Simulation summary

We ran harmonic transition-state theory on rev-vdW-DF2 on CH3CH(CH3)OH* → CH3CH(CH3)O* + H* on Ru(0001) at a p-cymene precoverage of 0.6 nm⁻² (1.59 nm² cell, cymene: p-cymene) (remark: this method missed its lab check on clean surfaces' barriers; any barrier to entering the layer is left out; may be too fast, as any rise to the separated fragments isn't counted) and found that its log10(sr) at 300 °C, with sr the reactive sticking coefficient without blocking by the layer is -0.6.
When CH3OH* → CH2OH* + H* on Cp-precovered Mo(321) (2.4 Cp/nm²) (lateral cell area: 1.67 nm²) is calculated with harmonic transition-state theory on optB88-vdW//rev-vdW-DF2 (remark: the same calculation in rev-vdW-DF2 missed its lab check on clean surfaces' barriers; the layer has a lower arrangement that the search missed; any barrier to entering the layer is left out), the log10(sr) at 300 °C, with sr the reactive sticking coefficient without blocking by the layer is -5.2.